Calculated properties

crystal, case, functional, remark, result
amorphous 4:1:1 indium-gallium-zinc oxide, "O atom (of a hydroxyl; neighbours Zn at 2.10 Å (which has 4 O), In at 2.25 Å (5 O), In at 2.28 Å (6 O); H at 0.973 Å; 0.97 Å from the defect) at interstitial H (charge -1; as a hydroxyl; nearest metals Zn at 2.3 Å, In at 2.6 Å, In at 2.6 Å, Zn at 2.9 Å and In at 3.0 Å)", LAK on r2SCAN geometries, "such values missed their lab check; a learned potential made the glass; it may ionize in a larger cell; metals trap two of the electrons, and in HSE06 such forms are almost never as stable as charge +1", quadrupole coupling C_Q of ¹⁷O -6.66 MHz; field-gradient asymmetry η 0.33
glassy In2O3, "O atom (bonded to 4 In at 2.13 to 2.24 Å), quenched sample no. 6, free of defects", LAK on r2SCAN geometries, such values missed their lab check; a learned potential made the glass, quadrupole coupling C_Q of ¹⁷O -2.92 MHz
a-InZnO (In:Zn = 1:2), "O atom (bonded to 1 In and 3 Zn; 2.40 Å from the defect) at an O vacancy (charge 0; the missing O was bonded to 2 In and 2 Zn; nearest metals Zn at 1.5 Å, Zn at 1.6 Å, In at 2.3 Å, In at 2.6 Å and Zn at 2.9 Å)", LAK on r2SCAN geometries, such values missed their lab check; a learned potential made the glass, quadrupole coupling C_Q of ¹⁷O 1.59 MHz
amorphous In-Ga oxide (In:Ga = 1:5), "O atom (bonded to 3 Ga; 3.06 Å from the defect) at an O vacancy (charge 0; the missing O was bonded to 1 In and 2 Ga; nearest metals Ga at 1.5 Å, In at 1.8 Å, Ga at 2.3 Å, Ga at 3.2 Å and Ga at 3.4 Å)", HSE06 on r2SCAN geometries, such values missed their lab check; a learned potential made the glass, quadrupole coupling C_Q of ¹⁷O 5.55 MHz
a-GaZnO (Ga:Zn = 1:2), "O atom (bonded to 1 Ga and 2 Zn; 2.35 Å from the defect) at interstitial H (charge +1; as a hydroxyl; nearest metals Ga at 2.5 Å, Zn at 2.6 Å, Zn at 2.7 Å, Ga at 2.8 Å and Zn at 3.0 Å)", HSE06 on r2SCAN geometries, "such values missed their lab check; a learned potential made the glass; includes a lasting rearrangement of the glass; the sign means little, as η is near 1", quadrupole coupling C_Q of ¹⁷O -4.09 MHz
amorphous Ga-Zn oxide (Ga:Zn = 2:1), "O atom (bonded to 2 Ga and 1 Zn; 3.16 Å from the defect) at interstitial H (charge -1; as H on metal; nearest metals Ga at 1.6 Å, Ga at 2.5 Å, Ga at 2.9 Å, Ga at 3.0 Å and Ga at 3.2 Å)", HSE06 on r2SCAN geometries, such values missed their lab check; a learned potential made the glass; usually not the lowest form at this charge, quadrupole coupling C_Q of ¹⁷O 6.82 MHz
a-InGaO (In:Ga = 1:1), "O atom (bonded to 2 In and 1 Ga; 3.65 Å from the defect) at interstitial H (charge -1; as a hydroxyl; nearest metals Ga at 2.5 Å, In at 2.5 Å, In at 2.7 Å, In at 2.7 Å and In at 2.8 Å)", DFT (r2SCAN), "such values missed their lab check; a learned potential made the glass; it may ionize in a larger cell; metals trap two of the electrons, and in HSE06 such forms are almost never as stable as charge +1; includes a lasting rearrangement of the glass", quadrupole coupling C_Q of ¹⁷O 3.03 MHz; field-gradient asymmetry η 0.51
amorphous In-Ga-Zn oxide (In:Ga:Zn = 1:1:2), "O atom (bonded to 1 In, 1 Ga and 1 Zn; 2.78 Å from the defect) at an O vacancy holding one H (charge +1; as H on metal; the missing O was bonded to 1 In, 1 Ga and 2 Zn; nearest metals Ga at 1.8 Å, Zn at 2.2 Å, In at 2.5 Å, Zn at 2.9 Å and Ga at 3.2 Å)", DFT (r2SCAN), such values missed their lab check; a learned potential made the glass, quadrupole coupling C_Q of ¹⁷O 3.49 MHz; field-gradient asymmetry η 0.84
amorphous In-Ga-Zn oxide (In:Ga:Zn = 1:3:6), "O atom (bonded to 1 Ga and 2 Zn; to 1 Ga and 3 Zn without the defect; 3.13 Å from the defect) at interstitial H (charge +1; as a hydroxyl; nearest metals Zn at 2.3 Å, Zn at 2.4 Å, Zn at 2.5 Å, Zn at 2.6 Å and In at 2.8 Å)", DFT (r2SCAN), "such values missed their lab check; a learned potential made the glass; includes a lasting rearrangement of the glass; the sign means little, as η is near 1", quadrupole coupling C_Q of ¹⁷O 4.52 MHz; field-gradient asymmetry η 0.95
glassy InGaZnO4, "O atom (bonded to 1 In, 1 Ga and 2 Zn; 3.96 Å from the defect) at an O vacancy with one H 2.3 Å away (charge -1; as H on metal; the missing O was bonded to 3 In and 1 Ga; the metals nearest to the vacant site are In at 1.9 Å, In at 1.9 Å, Ga at 2.1 Å, In at 2.6 Å and Ga at 3.6 Å)", LAK on r2SCAN geometries, "such values missed their lab check; a learned potential made the glass; it may ionize in a larger cell; metals trap two of the electrons, and in HSE06 such forms are almost never as stable as charge +1; the sign means little, as η is near 1", quadrupole coupling C_Q of ¹⁷O -2.48 MHz
glassy Ga2O3, "O atom (neighbours Ga at 1.86 Å (which has 4 O), Ga at 1.87 Å (4 O), Ga at 1.92 Å (4 O); 2.07 Å from the defect) at an O vacancy (charge +2; the missing O was bonded to 3 Ga; nearest metals Ga at 2.1 Å, Ga at 2.2 Å, Ga at 3.0 Å, Ga at 3.1 Å and Ga at 3.3 Å)", DFT (r2SCAN), such values missed their lab check; a learned potential made the glass, quadrupole coupling C_Q of ¹⁷O 7.24 MHz; field-gradient asymmetry η 0.23
amorphous 2:1:3 indium-gallium-zinc oxide, "O atom (bonded to 1 Ga and 2 Zn; 2.79 Å from the defect) at an O vacancy with two H 3.6 and 3.9 Å away (charge +2; as one H on metal and a hydroxyl; the missing O was bonded to 1 In and 3 Zn; the metals nearest to the vacant site are Zn at 1.7 Å, Zn at 2.2 Å, Zn at 2.2 Å, In at 2.5 Å and Zn at 3.0 Å)", DFT (r2SCAN), such values missed their lab check; a learned potential made the glass, quadrupole coupling C_Q of ¹⁷O -3.70 MHz; field-gradient asymmetry η 0.89